DFT-r2SCAN predicts that FeNa2O4Sc [P2/m] has a formation energy of -2.42 eV/atom.

DFT-r2SCAN predicts that Ba5PdSn2 [Fmmm] has a net magnetization of 0.00 μ_B/atom.

r²SCAN+U predicts that Fr3NiO6 [P-1] has a formation energy of -1.05 eV/atom.

In the lab, LiMnO2 (orthorhombic, Pmmn) shows a density of 4.2 g/cm³. r²SCAN+U+rVV10 predicts that LiMnO2 [P21] has a theoretical density of 4.20 g/cm3.

DFT-r2SCAN gives Mg2IrGa [F-43m] a theoretical density of 8.28 g/cm3, a crystal binding energy relative to isolated atoms of 3.69 eV/atom and an electronic density of states at the Fermi level N(E_F) of 0.39 per eV per atom.

DFT-r2SCAN gives TiV2B2C [Cmmm] a theoretical band gap of 0.00 eV.

r²SCAN+D4 predicts that C2H4OBr2 [P-1] (no spin) has a theoretical density of 2.77 g/cm3.

DFT-r2SCAN predicts that Cu2TcO3 [C2/m] has a formation energy of -0.99 eV/atom.

DFT-r2SCAN gives SrEu(HF2)2F2 [P4mm] a theoretical density of 4.30 g/cm3, an E_compound − E_competing phases of 84 meV/atom and a crystal binding energy relative to isolated atoms of 4.57 eV/atom.

DFT-HSE06 gives La2GeI2 [Pnma] a theoretical band gap of 0.00 eV.

DFT-PBEsol predicts that BiEu3O6 [R3] has a ΔE(f → empty bands) in the Hubbard-I limit of 7.7 eV.

r²SCAN+U fit to orders, mean field predicts that F2OV [P4/nmm] (transition: Néel) has a Néel temperature in the mean-field approximation from a fit to the energies of magnetic configurations of 99 K.

DFT-r2SCAN predicts that CrLiO6Ti2 [R3] has a V/N of 9.9 Å3/atom.

Experiment gives BaO3Ti (phase not stated) a density of 5.9 g/cm³ (described as isotropic). DFT-r2SCAN gives BaO3Ti [C2221] a theoretical density of 5.66 g/cm3, an E_compound − E_competing phases of 30 meV/atom and a crystal binding energy relative to isolated atoms of 6.43 eV/atom.

DFT-r2SCAN gives V2IrSi [Ama2] a V/N of 13.0 Å3/atom.

DFT-r2SCAN gives Be2C2Ti [P-3m1] a V/N of 8.1 Å3/atom.